Calculated properties

We ran DFT-PBEsol on silicon-site aluminum (5-fold site) in orthorhombic MgLa2Cu4Si3 (#21) (on 1 of 9 sublattice sites) and found that its D(E) averaged from about 0.4 eV below to about 0.4 eV above E_F is 0.484 states/eV per atom.

When a (001) film of MgRhZn (about 14 Å thick (on the ordered crystal's own axes), with In for the outermost Mg) is calculated with DFT-PBEsol, the workfunction is 4.21 eV.

We ran DFT-PBEsol on orthorhombic In4GaN5 (#44) and found that its lowest zone-center optical phonon frequency (negative if imaginary) is 75.88 cm-1.

When tetragonal La2ScGe2 (100) (#127) (14.9 Å thin film) is calculated with hybrid DFT (HSE06) (remark: doubtful: the smearing may have much effect on the result), the workfunction is 2.43 eV.